First-principles data

revPBE predicts that GeCSi6O16 (space group P-4) (remark: doubtful: it includes the strain energy of another functional's geometry) has an energy of mixing from GeSi3O8 and CSi3O8 in the P-4 structure of 0.414 meV/atom.